DFT results

HSE06 run on Cs2SrMg2S4 (space group C2/m), -0.8% biaxial strain in the (001) plane finished: lowest zone-center optical phonon frequency (negative if imaginary) = 36.83 cm⁻¹
HSE06 run on Ti2AgAl3 (space group Cmmm), +0.75% biaxial strain in the (010) plane finished: lowest zone-center optical phonon frequency (negative if imaginary) = 112.3 cm⁻¹
r2SCAN run on rhombohedral Ti₂SiO (space group R3m) finished: lowest zone-center optical phonon frequency (negative if imaginary) = 151.9 cm⁻¹
vdW-DF2 run on rhombohedral HgMg₂I₄ (space group R-3m) finished: lowest zone-center optical phonon frequency (negative if imaginary) = 13.23 cm⁻¹